Simulation summary

optB88-vdW on rev-vdW-DF2 geometries gives an ordered monolayer of the carboxylic acid C13H26O2 (R-COOH → RCOO* + ½ H2, R = dodecyl) on clean cobalt (0001) surface (areal density 4.76 nm⁻², 1-molecule supercell) (remark: not checked against measurements; noisy by about 0.05 eV) a surface work function prior to functionalisation of 5.24 eV. optB88-vdW on rev-vdW-DF2 geometries predicts that an ordered monolayer of the carboxylic acid C13H26O2 (R-COOH → RCOO* + ½ H2, R = dodecyl) on clean tungsten (110) surface (areal density 4.72 nm⁻², 1-molecule supercell) (remark: not checked against measurements; noisy by about 0.05 eV) has a surface work function prior to functionalisation of 5.07 eV. r²SCAN+rVV10 on rev-vdW-DF2 geometries gives an ordered monolayer of the phosphonic acid C8H19O3P (R-PO(OH)2 → RPO3* + H2, R = octyl) on clean copper (111) surface (areal density 5.21 nm⁻², 2-molecule supercell) (remark: not checked against measurements) a surface work function prior to functionalisation of 4.95 eV. optB88-vdW on rev-vdW-DF2 geometries predicts that an ordered monolayer of the thiol C12H10S (R-SH → RS* + ½ H2, R = biphenyl-4-yl) on clean molybdenum (110) surface (areal density 3.58 nm⁻², 1-molecule supercell) (remark: not checked against measurements; noisy by about 0.05 eV) has a surface work function prior to functionalisation of 4.85 eV. r²SCAN+rVV10 on rev-vdW-DF2 geometries gives an ordered monolayer of the phosphonic acid C12H27O3P (R-PO(OH)2 → RPO3H* + ½ H2, R = dodecyl) on clean iridium (111) surface (areal density 4.49 nm⁻², 2-molecule supercell) (remark: not checked against measurements) a surface work function prior to functionalisation of 5.64 eV. BEEF-vdW on rev-vdW-DF2 geometries gives an ordered monolayer of the thiol C12H10S (R-SH → RS* + ½ H2, R = biphenyl-4-yl) on clean silver (111) surface (areal density 3.47 nm⁻², 1-molecule supercell) (remark: not checked against measurements) a surface work function prior to functionalisation of 4.63 eV. r²SCAN+rVV10 on rev-vdW-DF2 geometries predicts that an ordered monolayer of the thiol C10H5F17S (R-SH → RS* + ½ H2, R = 1H,1H,2H,2H-perfluorodecyl) on clean gold (111) surface (areal density 2.75 nm⁻², 1-molecule supercell) (remark: not checked against measurements; without the herringbone reconstruction) has a surface work function prior to functionalisation of 5.28 eV. rev-vdW-DF2 gives an ordered monolayer of the carboxylic acid C5H10O2 (R-COOH → RCOO* + ½ H2, R = butyl) on bare Ta(110) (4.35 molecules per nm², 1 per cell) (remark: not checked against measurements) a surface work function prior to functionalisation of 5.03 eV. optB88-vdW on rev-vdW-DF2 geometries predicts that an ordered monolayer of the phosphonic acid C8H19O3P (R-PO(OH)2 → RPO3* + H2, R = octyl) on clean ruthenium (0001) surface (areal density 3.97 nm⁻², 1-molecule supercell) (remark: not checked against measurements; noisy by about 0.05 eV) has a surface work function prior to functionalisation of 5.32 eV. optB88-vdW on rev-vdW-DF2 geometries gives an ordered monolayer of the carboxylic acid C7H6O2 (R-COOH → RCOO* + ½ H2, R = phenyl) on bare (100) surface of TiN (areal density 4.48 nm⁻², 2-molecule supercell) (remark: not checked against measurements; noisy by about 0.05 eV) a surface work function prior to functionalisation of 3.19 eV.